Calculated properties

Task: estimate the r2SCAN+rVV10 result for a surface Ta atom (bonded to 5 N, and to O of the adsorbate; 0.4 Å below the adsorbate-free surface's top heavy atom) beside intact adsorbed acetone on distorted cubic TaN(100) without adsorbates (coverage 0.65 × 10¹⁴ cm⁻²) (remark: the thin slab distorts; the surface is metastable, as it has a lower form).
Answer: shortest bond length Ta-N 2.21 Å, longest bond length Ta-N 2.39 Å and bond length Ta-O (to the adsorbate) 1.91 Å